As dangling bond (backed by one Al, one Ga and one In) with added F near the interface of Al2O3 on As-terminated In0.5Ga0.5As(001), 1.1 Å deep in In0.5Ga0.5As, interface 1, top As-terminated In0.5Ga0.5As(001)/Al2O3 interface by TASK (remark: one site in one model; a lower structure may be missing; the passivant doesn't stay bonded at the defect; the defect moves or rebonds away from this site; the same calculation in HSE06 missed its lab check) → thermodynamic charge-state transition energy (0/-1) from the valence band top of In0.5Ga0.5As 0.76 eV